Computed values

Co [P63/mmc], in shear on (10-10) along [-12-10], other stresses relaxed
functional: DFT-PBEsol
magnetic moment (per 2-atom cell, at 14% shear strain): 3.22 μB
magnetic moment (per 2-atom cell, at 17.5% shear strain): 3.26 μB

CoFe [Pm3̄m], pure shear stress on the (112) plane in the [1̄1̄1] direction
functional: DFT-PBEsol
magnetic moment (per 2-atom cell, at 0% shear strain): 4.46 μB
magnetic moment (per 2-atom cell, at 1.4% shear strain): 4.46 μB
magnetic moment (per 2-atom cell, at 3.5% shear strain): 4.45 μB
magnetic moment (per 2-atom cell, at 7% shear strain): 4.44 μB
magnetic moment (per 2-atom cell, at 10.5% shear strain): 4.41 μB
magnetic moment (per 2-atom cell, at 14% shear strain): 4.37 μB